Calculated properties

Task: estimate the scalar-relativistic ωB97M-V result for the rhodium–osmium neutral-atom pair in isolation (lowest state found, referenced to the free atoms) (remark: not checked against measurements).
Answer: E$_{int}$ at R = 0.9 Å 399.7 eV and E$_{int}$ at R = 1 Å 238.7 eV